DFT results

compound  system  method  min. N-Ti bond distance [Å]  max. N-Ti bond distance [Å]  N–Hf bond length to the adsorbate [Å]
pristine TiN(100)  surface N atom (bonded to 5 Ti, and to Hf of the adsorbate; 0.1 Å above the adsorbate-free surface's top heavy atom) beside intact adsorbed Hf(NMe2)4, adsorbed at a surface density of 0.86 × 10¹⁴ per cm²  r²SCAN+rVV10  2.16  2.21  2.29